Calculated properties

YMgPt2Sb2 (space group P-4m2); DFT-PBEsol; volume: 22.1 Å³/atom